{"formula": "monoclinic La2SiO5", "xc": "hybrid DFT (HSE06)", "formation energy per atom [eV per atom]": -3.46}